We ran rev-vdW-DF2 on CH3O on the (0001) surface of ruthenium precovered with 5.9 chlorine atoms per nm² (slab area 1.02 × 10⁻¹⁴ cm² per cell) and found that its shortest bond from adsorbate O to surface Ru is 2.10 Å, its C-H bond length within the adsorbate is 1.10 Å and its C-O bond length within the adsorbate is 1.44 Å.